We ran PBEsol ΔSCF on r2SCAN+rVV10 geometries on a C atom (in C5H7HfO2; bonded to H, 2 C and Hf; one of 5 alike) of the adsorbed product of the step O-Hf(C5H5)(NMe2)(OH)* + H2O → O-Hf(C5H5)(OH)2* + HNMe2 (earlier: HfCp(NMe2)3 binds at O-H and loses NMe2 as HNMe2, then H2O replaces the grafted group's NMe2 with OH, releasing HNMe2) on silanol-terminated SiO2 (α-cristobalite, (101) face) with 4.9 single ≡Si–OH sites per nm² (at a coverage of 0.61/nm²) (remark: not checked against measurements; the product may have lower forms) and found that its C 1s binding energy shift relative to C bonded to H, 2 C and Hf in gas-phase HfCp(NMe2)3 is 0.59 eV.